Computed values

Al3Cu4 (R-3), neutral Al monovacancy (VAl), 28-atom supercell, Cu-rich conditions / HSE06 (remark: doubtful: it includes the strain energy of another functional's geometry) / defect formation energy 0.04 eV
Zn3CdMg3O7 (R3m), neutral antisite Mg on the Zn sublattice (MgZn) (site 1 of 3), 42-atom supercell, elemental reference states / PBEsol / defect formation energy -2.35 eV
GaTi3 (Pm-3n), neutral antisite Ti on the Ga sublattice (TiGa), 32-atom supercell, Ti-rich conditions / r²SCAN+D3(BJ) / defect formation energy 0.51 eV
Sn4ZrS2Se8 (P3m1), neutral Se monovacancy (VSe) (site 5 of 8), 45-atom supercell, elemental reference states / vdW-DF2 (remark: doubtful: it includes the strain energy of another functional's geometry) / defect formation energy 0.42 eV
Ba2Ti2O5 (P4/mmm), neutral Ti interstitial, 36-atom cell, from the pure elements / optB88-vdW (remark: doubtful: it includes the strain energy of another functional's geometry) / defect formation energy 4.30 eV
Al5RhZr (P4/mmm), neutral Rh self-interstitial (Rh_{i}), 28-atom supercell, elemental reference states / OFR2 (remark: doubtful: it includes the strain energy of another functional's geometry) / defect formation energy -1.24 eV
PbCd5S3Se3 (Cm), neutral S vacancy (next to 2 Cd and 2 Pb), 36-atom cell, from the pure elements / PBEsol (remark: doubtful: it includes the strain energy of another functional's geometry) / defect formation energy 1.84 eV
MoTa2N3 (Pmc2_1), neutral N monovacancy (VN) (next to 4 Mo and 1 Ta), 24-atom supercell, elemental reference states / PET-OMAD-S (machine-learned potential) / defect formation energy 1.11 eV
AlSc5N6 (Cmmm), neutral H interstitial (H_{i}), 24-atom supercell, elemental reference states / PBEsol / defect formation energy 0.79 eV
In5Sr (P6/mmm), neutral O interstitial (O_{i}), 36-atom supercell, Sr-rich conditions / PBEsol (remark: doubtful) / defect formation energy -2.71 eV
Ba4As (I4/m), neutral As monovacancy (VAs), 25-atom supercell, Ba-rich conditions / HSE06 (remark: doubtful: it includes the strain energy of another functional's geometry) / defect formation energy 0.62 eV
Cd2Pb4Se5Te (P-3m1), neutral Pb monovacancy (VPb) (site 2 of 2), 36-atom supercell, elemental reference states / PET-OMat-S (machine-learned potential) / defect formation energy 1.52 eV
Cd3ZnSe4 (P-43m), neutral Zn interstitial, 32-atom cell, from the pure elements / PBEsol / defect formation energy 1.77 eV
NbTa4 (I4/m), neutral antisite Ta on the Nb sublattice (TaNb), 25-atom supercell, Nb-rich conditions / PBEsol / defect formation energy 0.03 eV
MgCdZn2Te4 (R3m), neutral Te vacancy (next to 3 Mg and 1 Zn), 32-atom cell, from the pure elements / PBEsol / defect formation energy 3.22 eV
Na2KSbCl6 (R3), neutral Cl monovacancy (VCl) (4-fold site), 30-atom supercell, elemental reference states / MS0 (remark: doubtful: it includes the strain energy of another functional's geometry) / defect formation energy 2.72 eV